Calculated properties

ScRuZn2 (Fm-3m) | revPBE | average volume per atom 16 A^3/atom